Formula, System, Theory, Remark, Shortest B-Co distance from the solute [Å], Shortest B-Si distance from the solute [Å], Shortest B-Ta distance from the solute [Å], net atomic charge of the B solute (Bader) [e], V_Voronoi of the B solute [Å^3]
interstitial B at the coincidence interface of Si-terminated CoSi2(111) with bcc Ta(110), "energetically most stable site, one solute per 1.22 nm², matched 5:8 in surface cells, 24.7° rotated, Ta at 0.5% and -1.5% strain", r²SCAN, "an idealized interface, with no sites tried inside the Ta", 2.00, 2.07, 2.15, -1.35, 10.2